Within r2SCAN+rVV10, Si30.2La9.5O31.3N28.9 glass (remark: a learned potential made the glass) is found to have an electronic dielectric constant of 3.60 and a static dielectric constant (electronic + ionic) of 11.1.